| compound | symmetry | system | functional | remark | result |
|---|---|---|---|---|---|
| cubic MgTl₂CoF₆ | Fm3̄m, No. 225 | - | DFT (PBEsol) | - | density of states N(E) averaged over approximately EF ± 0.4 eV 0.420 states/eV per atom; degree of spin polarisation around EF -100 %; largest local spin magnetic moment μ_spin 2.631 μB |
| tetragonal PdAg₈ | I4/mmm, No. 139 | - | N12 | - | density of states N(E) averaged over approximately EF ± 0.4 eV 0.257 states/eV per atom |
| hexagonal ScCuIn (101̄0) surface | P6̄2m, No. 189 | 19.0 Å film | DFT (r2SCAN) | - | work function φ 3.77 eV |
| tetragonal MgPd₅Ag₄ (110) surface | P4/mmm, No. 123 | 4.5 Å film | DFT (PBEsol) | - | computed band gap Eg 0.00 eV |
| orthorhombic Sr₂HfTe₄ (010) surface | Pbam, No. 55 | 13.1 Å film | DFT (LDA) | - | ionization potential 4.52 eV |
| hexagonal ZrNiGa (101̄0) surface | P6̄2m, No. 189 | 5.9 Å film | vdW-DF2 | - | work function φ 4.10 eV |
| monoclinic CsCo₃O₆ | C2/m, No. 12 | - | DFT (r2SCAN) | - | net magnetic moment μ 0.20 μ_B/atom |
| GaSF | - | neutral Ga-site vacancy (VGa) in a sheet, 48-atom cell | hybrid DFT (HSE06) | - | computed widest band gap in the vicinity of the Fermi level 1.730 eV; computed E_LUMO − E_HOMO 1.730 eV; total magnetic moment per cell 3 μB; largest local spin magnetic moment μ_spin 0.567 μB |
| monoclinic NbW₃Se₄Te₄ | Pm, No. 6 | - | r²SCAN+rVV10 | - | density of states N(E) averaged over approximately EF ± 0.4 eV 0.347 states/eV per atom |
| orthorhombic Bi₂SSe₂ (010) surface | Pnma, No. 62 | 4.1 Å film | hybrid DFT (HSE06) | - | avg. NN distance rNN 2.598 Å; distance between the top and bottom atomic planes of the slab 2.955 Å; shortest interatomic contact 2.534 Å |
| hexagonal Pt₂Ni₁₂Si₇ | P6̄, No. 174 | neutral Pt-site vacancy (VPt) (site 2 of 2), 42-atom cell, from the pure elements | hybrid DFT (HSE06) | doubtful: it includes the strain energy of another functional's geometry | defect formation enthalpy ΔHf 1.61 eV |
| trigonal Ga₃PAs₂ | P3m1, No. 156 | Te substitutional on P (TeP) (site 2 of 2), 25% Te | GAM | doubtful | total magnetic moment per cell 0.131 μB; largest local spin magnetic moment μ_spin 0.020 μB |
| rhombohedral Li₂YO₆I (112̄0) surface | R3̄, No. 148 | 7.7 Å film | hybrid DFT (HSE06) | - | computed minimum direct band gap 2.689 eV |
| triclinic NbW₂MoS₈ | P1, No. 1 | Bi substitutional on W (BiW) (site 1 of 2), 1 in 6 | GFN1-xTB (tight binding) | - | density of states N(E) averaged over approximately EF ± 0.4 eV 0.287 states/eV per atom |
| tetragonal MgMnAu₂ (110) surface | P4/mmm, No. 123 | 4.5 Å film | DFT (r2SCAN) | - | computed band gap Eg 0.00 eV |
| orthorhombic CaIrIn₄ (001) surface | Pmma, No. 51 | 7.4 Å film | HSEsol | - | computed band gap Eg 0.00 eV |
| ZrNiCuSi2 | I-4m2 | (100) surface, 3.7 Å film | r²SCAN+rVV10 | - | work function φ 4.01 eV |
| triclinic Sc₃Si₅ | P1, No. 1 | neutral Sc-site vacancy (VSc) (8-fold site), 32-atom cell, Si-rich | DFT (PBEsol) | - | defect formation enthalpy ΔHf 1.88 eV |
| tetragonal Ca₂Sc₂Sb₂P (100) surface | I4/mmm, No. 139 | 7.2 Å film | DFT (r2SCAN) | - | density of states N(E) averaged over approximately EF ± 0.2 eV 0.641 states/eV per atom |
| monoclinic ordered Hf₀.₆Ti₀.₄Se₁.₆Te₀.₄ | Cm, No. 8 | - | r²SCAN+D3(BJ) | - | lattice constant a 14.35 Å; unit-cell edge length b 3.705 Å; unit cell dimension c 14.28 Å; calculated density 6.641 g/cc; avg. NN distance rNN 2.620 Å; β angle of the conventional unit cell 90.87 degrees |
| pyrite platinum dinitride | - | Y substitutional on Pt (YPt), 1 in 8 | PET-OMat-S (machine-learned potential) | - | energy of substitution -2.03 eV |
| RbKCd2As2 | P4mm | - | hybrid DFT (HSE06) | - | computed widest band gap in the vicinity of the Fermi level 0.794 eV; computed E_LUMO − E_HOMO 0.794 eV |
| tetragonal VRh₃Ga₂ (110) surface | P4/mmm, No. 123 | 8.0 Å film | hybrid DFT (HSE06) | - | computed band gap Eg 0.00 eV |
| orthorhombic CaAg₂Sn (001) surface | Pmmn, No. 59 | 10.6 Å film | hybrid DFT (HSE06) | - | work function φ 3.25 eV |